Calculated properties

PBEsol ΔSCF on r2SCAN+rVV10 geometries gives a surface Co atom (bonded to 9 Co, and to C of the adsorbate; 0.1 Å above the adsorbate-free surface's top heavy atom; one of 5 alike) beside the adsorbed product of the step ZnEt* → Zn* + Et* (earlier: ZnEt2 dissociates at its bond to Et) on adsorbate-free Co(0001) (coverage 1.19 per nm²) (remark: its lab check passed, but had no case like this; the product may have lower forms; about the mean of a spin-split line) a XPS chemical shift of Co 2p3/2 from the substrate component of -0.16 eV.
RPBE ΔSCF on r2SCAN+rVV10 geometries gives a Co atom (bonded to 5 C and Co) of intact adsorbed dicobalt hexacarbonyl tert-butylacetylene on (2×2) phase of fcc-site O on Ir(111) at 1/4 ML coverage (coverage 0.98 per nm²) (remark: not checked against measurements; at best metastable, as a reacted form is lower; less sure for a transition metal in a compound) a core-level Co 2p3/2 binding-energy shift (relative to Co bonded to 5 C and Co in gaseous CCTBA, after adding the adsorbate-free surface's work function) of -1.78 eV.